Calculated properties

Compound, Symmetry, Case, Theory, Lattice thermal conductivity within one 100 nm grain (a) [W/(m K)], Lattice thermal conductivity within one 100 nm grain (b) [W/(m K)], Lattice thermal conductivity within one 100 nm grain (c) [W/(m K)]
CrLaOS2, Pnma, evaluated at temperature T = 600 K, DFT-r2SCAN, 1.8, 4.9, 1.4
LaFe2SnO6, P1, at 600 K, r2SCAN+U, 2.0, 1.9, 1.8
Co2O5P, C2/c, evaluated at temperature T = 600 K, r2SCAN+U, 3.5, 3.2, 2.8
Mn3SiO4F2, Pnma, evaluated at temperature T = 300 K, r2SCAN+U, 2.1, 2.5, 2.8
NbSr2TlO6, P21/c, evaluated at temperature T = 300 K, DFT-r2SCAN, 2.1, 2.0, 2.1
ytterbium dibromide, Pbcn, evaluated at temperature T = 300 K, r2SCAN+rVV10, 0.63, 0.66, 0.69
cobalt thiogallate, I-42m, evaluated at temperature T = 300 K, DFT-r2SCAN, 8.6, 8.6, 6.5
Ga3AsSe3, Cm, evaluated at temperature T = 300 K, r2SCAN+rVV10, 3.5, 7.8, 3.4